Calculated properties

The reaction Mo(C6H6)2 → C12H11Mo* + H* (by C-H scission) at a full inhibitor layer of acetic acid (bound by AcOH → C2H3O2* + ½ H2; 7.4 per nm²), less one molecule per cell, on bare W(110) (1.48 nm² cell) was studied in rev-vdW-DF2//r2SCAN+rVV10 (remark: not checked against measurements; a product has no bond to the surface, and might desorb; a structure isn't fully relaxed), where its reaction energy to the adsorbed products, relative to the separated reactants equals 1.22 eV. the gas-phase dissociative ionization e⁻ + InMeF → InF⁺ + CH3 + 2 e⁻ was studied in r2SCAN-D4//ωB97X-D3(BJ) (remark: not checked against measurements), where its reaction threshold energy from thermochemistry at 0 K equals 10.38 eV. Within RPBE//rev-vdW-DF2, SiBrCl₃(ads) → SiCl₃(ads) + Br(ads) on C54-TiSi₂(131) (Si/Ti termination, a < b < c) (remark: not checked against measurements) is found to have a reaction energy for separately adsorbed reactants and products of -2.26 eV. Within rev-vdW-DF2, the reaction CHCHCHCCHCH* → CHCHCHC* + C2H2* on Ru(10-11) is found to have a d(C–C) at the saddle point for the bond being cleaved of 1.99 Å, a modulus of the imaginary harmonic frequency of the transition structure on a rigid slab of 249 cm^-1, a net charge on the adsorbate at the saddle point (Bader partitioning) of -1.27 e and a change in forward activation energy on including zero-point energy of -0.01 eV. In₂RuLi (Fm3̄m, no. 225) ((001) single crystal, transport along [110], fully diffuse surface scattering (p = 0)) was studied in r2SCAN + a Boltzmann size-effect model (remark: not checked against measurements; its bulk resistivity comes from a calculation that missed its lab check), where its ρ(295 K) of a square wire, w = h = 5 nm equals 29.9 micro-ohm cm, its ρ(295 K) of a square wire, w = h = 10 nm equals 20.5 micro-ohm cm and its ρ(295 K) of a square wire, w = h = 20 nm equals 15.7 micro-ohm cm. Within PBE0-D3(BJ)//ωB97X-D3(BJ), the appearance of F⁺ from gaseous HfHF₂ under electron impact (co-products: HfHF + 2 e⁻) (remark: not checked against measurements) is found to have a reaction threshold energy from thermochemistry at 0 K of 24.40 eV. Within PBEsol on rescaled r2SCAN geometries, the N–vacancy complex in Ir (Fm3̄m, no. 225) (N neighboring 3 Ir, incl. vacancy formation, μ_N from N₂(g)) (remark: not checked against measurements) is found to have a solution energy E_sol excluding zero-point energy of 3.68 eV and a ZPE-corrected solution energy (ZPE from r2SCAN) of 3.70 eV. polar orthorhombic (Pca21) HfO2 with Ce on 6.25% of the cation sites, with the dopants filling adjacent cation planes in turn, normal to the polar phase's b axis (stress-free, Hf30Ce2O64 cell, uniform polarization reversal with oxygen crossing the cation planes, through Pbcm) was studied in HSE06 on r2SCAN+rVV10 geometries, where its theoretical band-gap energy (at the transition state) equals 4.03 eV. The Hᵢ–Hᵢ center in β-Si₃N₄ (charge -1, spin 1/2, about Cs symmetry, nucleus: H with 1 H at 0.74 Å, part of the defect, 2.84 Å from the atom with the most spin, mean of 2 alike) was studied in DD-PBE0 on HSE06 geometries (remark: this charge is never the stable one), where its isotropic hyperfine constant a of the ¹H nucleus equals -0.31 MHz, its ¹H anisotropic hyperfine constant b (A∥ = a + 2b) equals 2.09 MHz and its Voronoi spin population of the atom equals 0.000 electrons. zinc blende Al0.67Sc0.33N with In on 12.5% of the cation sites (stress-free, one quasi-random Al26Sc16In6N48 cell) was studied in r2SCAN+rVV10 (remark: not checked against measurements), where its lattice parameter a equals 4.604 Å. A Zn atom (neighbours O at 1.88, 1.92, 2.02 and 2.08 Å; H at 1.74 Å; nearest metal Zn at 2.71 Å; 1.74 Å from the defect) at interstitial H (charge 0; as H on metal; nearest metals Zn at 1.7 Å, Zn at 2.0 Å, In at 3.1 Å, Ga at 3.1 Å and Zn at 3.3 Å) in amorphous 2:1:2 indium-gallium-zinc oxide was studied in HSE06 on r2SCAN geometries (remark: a learned potential made the glass; the structure isn't a minimum in HSE06; this form is never the stable one in HSE06), where its Ns↑ − Ns↓ in the atom's PAW sphere equals -0.013 electrons, its on-site p spin magnetisation within the PAW radius equals -0.002 electrons and its d component of the site-projected spin magnetisation (PAW sphere) equals 0.081 electrons. Within transition-state theory on ωB97M-V//r2SCAN+rVV10, SiH3(NSi2H6) adsorbed on methylated a-SiO₂ representing SiOCH, with surface densities of 2.8 nm⁻² for Si-CH₃ and 1.4 nm⁻² for OH (simulation cell cross-section 1.45 nm²) (remark: not checked against measurements; one patch of a glass that a learned potential made; the slab may have a lower form) is found to have an Arrhenius Ea for molecular desorption at 250 °C of 0.51 eV, a log10 of the first-order rate constant for molecular desorption in s⁻¹ at 150 °C of 10.6, a log10 of the first-order rate constant for molecular desorption in s⁻¹ at 250 °C of 11.8, a log10 of the first-order rate constant for molecular desorption in s⁻¹ at 350 °C of 12.5 and a log10 of the first-order rate constant for molecular desorption in s⁻¹ at 450 °C of 13.1. Within RPBE//rev-vdW-DF2, the reaction CH3CH2OH* + F* → CH3CH2O* + HF* on Mo(110) precovered with 10.7 F per nm² (1.12 nm² cell) (remark: the layer has a lower arrangement that the search missed) is found to have a transition-state energy relative to that on the clean surface, both referenced to the gas phase of 0.40 eV. Within r2SCAN+rVV10, the etch reaction 1/2 Ga2O3(s) + 3 HCl(g) + 2 pyridine(g) → GaCl3(py)2(g) + 1.5 H2O(g) (py = pyridine) of Ga₂O₃ (bulk) (C2/m) is found to have a ΔE_overall per atom removed of -2.11 eV. Within HSE06 ΔSCF on r2SCAN+rVV10 geometries, a Si atom (in H6NSi2; bonded to 3 H and N; one of 2 alike) of reacted trisilylamine (split into SiH3 (on O) and H6NSi2 (on Hf)) on clean monoclinic HfO₂(1̄11) surface (adsorbate coverage of 0.76 per nm²) (remark: its lab check passed, but had no case like this; other products may be lower) is found to have a BE(Si 2p3/2) relative to E_vac of the surface prior to adsorption (single-line experimental calibration) of 106.04 eV. the reaction SiFI* → SiF* + I* on Si-terminated NbSi2(10-12) was studied in RPBE//rev-vdW-DF2 (remark: not checked against measurements), where its reaction energy for separately adsorbed reactants and products equals -0.96 eV. The (110) facet of Mo₃Si (Pm3̄n, no. 223) (outer planes as cut: Mo2/Mo2/Mo2/Si2 at depths of 0.0/0.9/1.7/2.6 Å) was studied in r2SCAN+rVV10//rev-vdW-DF2 (remark: not checked against measurements), where its vacuum work function equals 4.17 eV. Within PBEsol on r2SCAN geometries, slip by 1/6[112̄] on the (111) plane in GaP (F4̄3m, no. 216) (glide set, 3% tensile strain normal to the slip plane, including the work done against the constant normal stress) (remark: not checked against measurements) is found to have an unstable stacking fault energy γ_usf with relaxation only normal to the slip plane of 1291 mJ/m² and a generalised stacking fault energy at complete slip, with relaxation restricted to the normal direction of 25.5 mJ/m². Within scalar-relativistic r2SCAN, an isolated pair of neutral Be and Y atoms (lowest electronic state found, spin-unrestricted) is found to have an expectation value of the S² operator with the atoms 2.4 Å apart of 3.81. the electron-attachment-induced cleavage of vapor-phase CuCl(PF₃) into neutral Cu(PF₃) and the atomic chlorine anion was studied in ωB97M-V//ωB97X-D3(BJ) (remark: not checked against measurements), where its reaction threshold energy from thermochemistry at 0 K equals 1.41 eV. Within r2SCAN meta-GGA, V(Si) in 3C-SiC (F4̄3m, no. 216) (total magnetization (μB): 1 for q = +1, 0 for q = 0) (remark: the same atoms are lower as another defect; may be a broken-symmetry spin state; the spin is unsure; one charge would lose its carrier to a band; depends on the cell's size; such values missed their lab check) is found to have an effective phonon energy ħΩ in charge state +1, along the +1/0 configuration coordinate of 53 meV, a relaxation energy in charge state 0, from the equilibrium geometry of charge state +1 of 0.13 eV, a S (q = 0, from the q = +1 geometry) of 1.5, an effective phonon energy ħΩ in charge state 0, along the +1/0 configuration coordinate of 62 meV and a full width at half maximum of the emission band at 0 K for electron capture at charge +1 of 0.27 eV. the cleavage of the Ge–O bond by HF in water for the GeF₃-OGe(OH)₃ cluster model of GeO₂ (3 additional explicit water molecules, 1 M etchant, associative mechanism) was studied in ωB97M-V/SMD//B3LYP-D4 (remark: this method missed its lab check; the change with temperature is unreliable), where its ΔG‡ at 80 °C (maximum rise in G from the reactants or any prior minimum) equals 33.4 kJ mol⁻¹ and its decadic logarithm of the Eyring–Polanyi rate per bond in s⁻¹ at 80 °C with etchant at 1 mol dm⁻³ equals 7.9. Within ωB97M-V//ωB97X-D3(BJ), the gas-phase dissociative electron attachment e⁻ + Rh(acac)(cod) → Rh(acac)⁻ + cod (acac: acetylacetonato, cod: 1,5-cyclooctadiene) (remark: not checked against measurements; a ground state's spin is unsure; spin-contaminated) is found to have a reaction threshold energy from thermochemistry at 0 K of 3.03 eV. An O atom (neighbours Ga at 1.86 Å (which has 4 O), Zn at 2.04 Å (4 O), In at 2.13 Å (4 O), In at 2.46 Å (6 O); 2.4 Å from the defect) at an O vacancy holding one H (charge +1; as H on metal; the missing O was bonded to 1 In, 1 Ga and 2 Zn; nearest metals Zn at 2.0 Å, Zn at 2.0 Å, In at 2.2 Å, Ga at 2.5 Å and Zn at 3.4 Å) in amorphous 1:1:2 indium-gallium-zinc oxide was studied in r2SCAN ΔSCF (remark: not checked against measurements; a learned potential made the glass; without the cell's charged background, about 0.2 eV higher per unit of positive charge), where its O 1s XPS binding energy shift vs. the mean over O atoms in the defect-free film equals 0.53 eV.